Simulation summary

According to r2SCAN meta-GGA, ErNb<sub>4</sub>C<sub>5</sub> (#194) has an incompressibility of 267 GPa.